HSE06 on r²SCAN geometries predicts that an O atom (bonded to 1 In and 2 Ga; 3.48 Å from the defect) at an O vacancy holding two H (charge +2; as one H on metal and a hydroxyl; the missing O was bonded to 2 In and 1 Zn; nearest metals In at 2.1 Å, In at 2.1 Å, Zn at 2.6 Å, Zn at 3.6 Å and Zn at 3.6 Å) in low-density amorphous InGaZnO$_4$ (5.53 g/cm³) (remark: such values missed their lab check; a learned potential made the glass) has a nuclear quadrupole coupling constant C_Q of ¹⁷O of 5.88 MHz.